DFT results

When the reaction Me-amd* → CH3CNCH3* + CH3N* on Ru/Si-terminated CsCl-type RuSi(110) (Me-amd: N,N'-dimethylacetamidinate) is calculated with rev-vdW-DF2 (remark: this method missed its lab check), the energy barrier for the surface reaction from the adsorbed initial state is 1.31 eV.

We ran LAK on r2SCAN geometries on the O atom (of those within 4 Å) whose 1s level changes most at an O vacancy (charge 0) in amorphous 10:1:1 indium-gallium-zinc oxide (remark: such values missed their lab check; a learned potential made the glass; most sites may ionize in a larger cell; some sites include a lasting rearrangement of the glass) and found that its mean abs(C_Q) of ¹⁷O over 14 sites is 2.89 MHz, its minimum magnitude of the ¹⁷O quadrupolar coupling constant C_Q over 14 sites is 1.05 MHz, its maximum absolute nuclear quadrupole coupling constant C_Q of oxygen-17 among 14 sites is 5.63 MHz, its site-to-site variation in the absolute ¹⁷O quadrupole coupling constant C_Q (1σ, 14 sites) is 1.48 MHz, its site-averaged magnitude of C_Q for ¹⁷O coordinated to 2 In and 1 Ga (3 sites) is 4.26 MHz and its size of the quadrupole coupling C_Q of ¹⁷O (mean over the 5 sites where it's bonded to 4 In) is 2.09 MHz.

We ran r2SCAN on r2SCAN+rVV10 geometries on a C atom (in a molecule with no bond to the surface; bonded to 3 H and C; one of 4 alike) of intact adsorbed SiH2(NEt2)2 on a-SiO2 (4.1 Si-CH3/nm²) (surface coverage 0.69 nm⁻²) (remark: one small patch, and a learned potential made the glass) and found that its net Bader charge of the carbon atom in the ground state is 0.12 e, its Bader charge on C in the core-hole state, including the charge of the hole is -1.07 e, its adsorbate Bader electron gain in the core-hole state (overstates charge transfer) is 0.05 and its peak-to-peak variation of the initial-state carbon 1s shift among like atoms is 0.34 eV.

We ran r2SCAN on r2SCAN+rVV10 geometries on a surface Hf atom (bonded to 6 O, and to Xe of the adsorbate; 1.9 Å below the adsorbate-free surface's top heavy atom) beside reacted XeF2 (split into Xe (on Hf) and 2 × F (on Hf)) on hydroxylated m-HfO2(-111) with terminal and bridging OH coverages of 2.3 and 2.3 nm⁻² (surface coverage 0.76 nm⁻²) (remark: other products may be lower) and found that its net Bader charge of the hafnium atom in the ground state is 2.61 e and its Bader charge on Hf in the core-hole state, including the charge of the hole is 2.75 e.

We ran r2SCAN with HSE06 band edges on a Cl interstitial defect (Cl_i) in baddeleyite (ZrO2) (μi = μi(pure element) for every species) (remark: a lower state may be missing; not checked against measurements) and found that its defect formation energy at mid-gap is 3.49 eV and its ground-state defect charge for EF − EV = Eg/2 is -1 e.

When dissociative attachment of an electron to an isolated Ga(SH) molecule yielding SH⁻ and atomic Ga is calculated with PBE0-D3(BJ)//ωB97X-D3(BJ) (remark: not checked against measurements), the Eth (thermochemical, 0 K) is 1.35 eV.

When N,N-dimethylaniline adsorbed on amorphous Si3N4 with 4.3×10¹⁴ cm⁻² NH2 and 4.3×10¹⁴ cm⁻² NH (1.16 nm² surface unit cell) is calculated with ωB97M-V//r2SCAN+rVV10 (remark: not checked against measurements; one patch of a glass that a learned potential made; the reference surface relaxed to a lower form; the slab has a lower form), the E_ads of the molecule (negative = bound) is -0.90 eV.

When a shorted metal/Al0.75Sc0.25N/metal structure ((0001)-oriented wurtzite film, Co(0001) electrodes) (hcp cobalt contacts strained to fit a film 8 cation layers thick, ordered alloy with the less common cation in zigzag chains, sharp interfaces, single polarization domain) is calculated with PBEsol with a finer k-mesh on r2SCAN+rVV10 geometries (remark: the same calculation in r2SCAN+rVV10 missed its lab check; an electrode reconstructed; includes any change in the interface's bonding), the electron barrier change ΔΦn upon polarization switching (away from the electrode minus toward it) is -0.28 eV.

We ran r²SCAN on vacancy-mediated F diffusion on the O sublattice in theta-Al2O3 (path: the lowest for long-range travel along one line, charge +1) (remark: a doubtful electronic state; not checked against measurements) and found that its minimum eigenvalue of ΔPij = Pij(saddle) − ⟨Pij(ground state)⟩, averaged over orientations, P being the elastic dipole tensor (positive for expansion) is -1.6 eV, its ΔP2 (ΔP1 ≤ ΔP2 ≤ ΔP3), principal values of the saddle-point elastic dipole minus the orientation-averaged ground-state dipole, positive = expansive is 4.7 eV and its highest principal value of the activation elastic dipole tensor (saddle point minus orientation-averaged ground state, positive for expansion) is 9.5 eV.

We ran PBEsol on r2SCAN+rVV10 geometries on a free-standing (100) film of 6 cation layers cut from antipolar orthorhombic (Pbca) Hf0.5Zr0.5O2 (indexed on a 10.0 × 5.2 × 5.1 Å cell, Hf and Zr in alternate planes, at +3% biaxial strain, bare) (remark: not checked against measurements) and found that its surface energy per unit area (mean of both faces, relative to the equally strained crystal) is 1.63 J m⁻², its energy with respect to strain-free monoclinic bulk (P21/c) is 598.2 meV per cation, its energy of the corresponding bulk at the same strain with respect to unstrained monoclinic (P21/c) bulk is 120.0 meV per cation and its abs(E_vac(top face) − E_vac(bottom face)) is 0.00 eV.

When the reaction [C5H7O2]* + MoOCl4 → Cl* + [C5H7O2]MoOCl3* at a full inhibitor layer of acetylacetone (enol) (bound by Hacac → C5H7O2* + ½ H2; 2.7 per nm²) on pristine W(110) (1.48 nm² surface unit cell) is calculated with optB88-vdW//r2SCAN+rVV10 (remark: not checked against measurements; other bonds change too), the adsorbed-product state energy with respect to the isolated reactants is -1.16 eV.

We ran r2SCAN + Landauer transport on W at the [1-10]-tilt Σ3 (111) symmetric grain boundary in bcc Mo (occupying Mo lattice sites, 1.45 solutes per nm²) (remark: this method missed its lab check on pure metals' clean boundaries; the solute hardly binds there; the solute's site lies off the boundary plane; may not be converged) and found that its solute contribution to the specific grain boundary resistance is 0.007 fΩ m², its Sharvin-corrected specific resistance is 0.794 fΩ m², its average electron reflection coefficient is 49.0 % and its Landauer–Büttiker conductance per unit area is 0.6171 ×10¹⁵ S/m².

We ran HSE06 (relaxed in HSE06) on F_i defect in amorphous In-Ga oxide, cation ratio In:Ga = 1:5 (fluoride site in the -1 state, F–cation distances 1.98 Å (Ga) and 2.23 Å (In), EF at the CB edge, ref. ½F2) (remark: a learned potential made the glass; not checked against measurements; one site in one model) and found that its E_form, charge state -1 is -3.06 eV.

When electron-impact polar dissociation of AgBr gas to Br⁻ + Ag⁺ is calculated with ωB97M-V//ωB97X-D3(BJ) (remark: not checked against measurements), the Eth (thermochemical, 0 K) is 6.90 eV.

When the recoil ejection of Se from the surface of ML WSe2 (kick 25° from the outward normal at a random open azimuth to the Se atom, which has 3 Se-W bonds to the surface and is outermost, 1.51 nm² cell at 0 K, one trajectory after a recoil of 6.472 eV) is calculated with r2SCAN molecular dynamics, the F_restoring on Se at t = 244.56 fs is 0.13 eV/Å.

When gaseous RuOF2 (name: difluorooxoruthenium) is calculated with r2SCAN-D4//ωB97X-D3(BJ), the singlet-to-triplet electronic energy change is 0.02 eV.

When the ligand transfer O* + BBr3 → O-BBr2* + Br*, which hands Br to a top Zn atom (originally bonded to 3 O) on bare wurtzite ZnO(10-10) (1.34 nm² cell) is calculated with RPBE//r2SCAN+rVV10 (remark: not checked against measurements), the reaction energy from the separated reactants to the product is -2.00 eV.

We ran CCSD(T)//ωB97X-D3(BJ) on the gas-phase dissociative electron attachment e⁻ + HNEtMe → NEtMe⁻ + H (parent molecule: ethylmethylamine) (remark: not checked against measurements) and found that its Eth (thermochemical, 0 K) is 3.33 eV.

We ran LAK on r2SCAN geometries on a Zn atom (neighbours O at 1.91, 1.94 and 2.05 Å; nearest metal Zn at 2.74 Å; 3.91 Å from the defect) at interstitial H (charge +1; as a hydroxyl; nearest metals Zn at 2.3 Å, Zn at 2.4 Å, Zn at 2.5 Å, Zn at 2.6 Å and Zn at 2.7 Å) in amorphous In-Zn oxide (In:Zn = 1:3) (remark: such values missed their lab check; a learned potential made the glass) and found that its ⁶⁷Zn quadrupole coupling constant (C_Q) is 40.3 MHz and its EFG asymmetry parameter η is 0.69.

When a surface Co atom (bonded to H and 9 Co; level with the adsorbate-free surface's top heavy atom; one of 2 alike) beside reacted B2H6 (split into B2H5 (on Co) and H (on Co)) on bare Co(0001) surface (surface coverage 1.19 nm⁻²) is calculated with PBEsol ΔSCF on r2SCAN+rVV10 geometries (remark: its lab check passed, but had no case like this; its calibration, in a metal, may not carry over; other products may be lower; about the mean of a spin-split line), the Co 2p3/2 core-level binding energy relative to EF (calibrated against one experimental peak) is 778.20 eV.

We ran ωB97X-D3(BJ) on gaseous Zn(OtBu)⁺ (singlet, cation of: (tert-butoxo)zinc) (remark: the ion is at best metastable) and found that its Zn Hirshfeld charge is 0.94 e and its total Hirshfeld charge of the OC(CH₃)₃ fragment is 0.06 e.

We ran rev-vdW-DF2//r2SCAN+rVV10 on the ligand transfer Cl* + H(Me2amd) → Me2amd* + HCl (Me2amd = N,N'-dimethylacetamidinate), which hands Me2amd to a top Cu atom (originally bonded to 4 Cl) on CuCl2(001) (1.67 nm² cell) (remark: r2SCAN+rVV10 missed its lab check on barriers; a higher saddle may lie on the way; a lower magnetic state may exist; a lower path may exist; a surface atom is also pulled from its site; its electronic state is in doubt; the product has a lower form; the saddle may be that of another motion) and found that its overall energy barrier, desorption included (largest energy rise from any state to any later state) is 1.74 eV.

We ran ωB97M(2)//PBE0-D3(BJ) on the gas-phase reaction SnH3(nPr) → SnH4 + propene (remark: not checked against measurements) and found that its reaction enthalpy at 298 K is 95.9 kJ/mol.

When a supported Ag_3 cluster on bare NiAl(110) (lowest in energy among the heaped or upright isomers) is calculated with r2SCAN+rVV10, the shortest Ag-Ag distance in the cluster is 2.66 angstrom, the minimum distance to surface Ni atoms is 2.59 angstrom, the net atomic charge summed over the cluster, Bader method is -0.40 e, the Hirshfeld-partitioned net spin moment on the supported cluster is 0.0 μB and the adhesion energy from a single-point free-cluster reference at the supported geometry (positive if bound) is 4.87 eV.